Calculated properties

crystal & symmetry & system & functional & remark & enthalpy of formation [eV per atom] & expt. \\
\hline
monoclinic In$_2$HfCl$_2$Br$_4$ & C2/m & - & r2SCAN+SOC & doubtful: it includes the strain energy of another functional's geometry & -1.5 & - \\
rhombohedral Sr$_2$BiSbO$_6$ & R3 & - & PBEsol+D3(BJ) & - & -2.2 & - \\
rhombohedral SiSbSe$_3$ & R-3 & - & PBEsol+D3 & doubtful: it includes the strain energy of another functional's geometry & -0.3 & - \\
GaTaOCl4 & C2, no. 5 & 2D sheet, 1L & rVV10 & - & -1.6 & - \\
orthorhombic Ba$_2$CaS$_3$ & Immm & - & DFT (LDA) & doubtful: it includes the strain energy of another functional's geometry & -2.2 & - \\
monoclinic Bi$_4$MoWO$_{12}$ & Cm & - & DFT-r2SCAN & - & -1.8 & - \\
tetragonal K$_2$TeI$_4$ & I4/mmm & - & DFT-HSE06 & - & -1.0 & - \\
triclinic MgZn$_5$Ge$_3$O$_{12}$ & P1 & - & r2SCAN+D3(BJ)-ATM & doubtful: it includes the strain energy of another functional's geometry & -1.9 & - \\
cubic TiNbMnRu & F-43m & - & r2SCAN+rVV10 & - & -0.4 & - \\
tetragonal Fe$_2$Co$_2$Pd & I4/mmm & - & PET-OMat-S (machine-learned potential) & - & 0.0 & - \\
monoclinic La$_2$Pt$_6$Ga & C2/m & - & DFT-HSE06 & doubtful: it includes the strain energy of another functional's geometry & -1.1 & - \\
tetragonal AgCu$_2$PSe$_4$ & I-42m & - & MS0 & doubtful: it includes the strain energy of another functional's geometry & -0.1 & - \\
rhombohedral YLuO$_3$ & R-3 & - & DFT-r2SCAN & - & -3.8 & - \\
monoclinic Ge$_5$Si$_2$C$_9$ & Pm & - & optB88-vdW & doubtful: it includes the strain energy of another functional's geometry & 0.7 & - \\
orthorhombic V$_6$Ir$_3$Rh & Amm2 & - & DFT-PBEsol & - & -0.3 & - \\
LaHf2Ir2 & I4/mmm & - & r2SCAN+SOC & - & -0.9 & - \\
monoclinic HfSn$_7$B$_4$N$_4$ & Cm & - & MS0 & doubtful: it includes the strain energy of another functional's geometry & 0.2 & - \\
U3O8 & P-31m & - & SevenNet-l3i5 (machine-learned potential) & - & -3.0 & U3O8 (orthorhombic, Amm2): formation enthalpy = -3574.8 kJ/mol (298 K) \\
tetragonal BaCa$_3$Mg$_4$Bi$_8$ & I4mm & - & DFT (LDA) & doubtful: it includes the strain energy of another functional's geometry & -0.6 & - \\
monoclinic Ag$_5$Cu & Cm & - & DFT-HSE06 & doubtful: it includes the strain energy of another functional's geometry & 0.1 & - \\
Sr3Au2Ga4 & C2/m & - & DFT-HSE06 & doubtful: it includes the strain energy of another functional's geometry & -0.6 & - \\
rhombohedral Ti$_2$V$_2$C$_3$N & R-3m & - & DFT-HSE06 & doubtful: it includes the strain energy of another functional's geometry & -1.0 & - \\
AgRh3Pt5 & Fmm2 & - & vdW-DF-cx & doubtful: it includes the strain energy of another functional's geometry & 0.1 & - \\
monoclinic Ta$_2$NbVS$_{10}$ & Pm & - & PET-MAD-S 1.6+D3(BJ) (machine-learned potential) & - & -0.8 & - \\
orthorhombic ZrIrAs & Imm2 & - & DFT-r2SCAN & - & -1.0 & - \\
orthorhombic Nb$_8$SnAu$_3$C$_4$ & Imm2 & - & PET-OMat-S (machine-learned potential) & - & -0.5 & - \\
tetragonal Sc$_2$ZrCo$_3$ & P4/mmm & - & DFT-HSE06 & doubtful: it includes the strain energy of another functional's geometry & -0.5 & - \\
monoclinic LiCu$_2$TaSe$_2$S$_2$ & P2 & - & DFT-r2SCAN & - & -0.9 & - \\
orthorhombic TiNbSi & Ima2 & - & DFT (LDA) & doubtful: it includes the strain energy of another functional's geometry & -0.7 & - \\
rhombohedral Fe$_2$Se$_3$ & R-3c & - & SevenNet-0 (machine-learned potential) & - & -0.3 & - \\
hexagonal Au$_3$Cu$_3$Ga & P6$_3$/m & - & rMS-RPBEl & doubtful: it includes the strain energy of another functional's geometry & -0.1 & - \\
tetragonal Mg$_2$AgInSe$_4$ & I-42m & - & DFT-PBEsol & - & -0.8 & - \\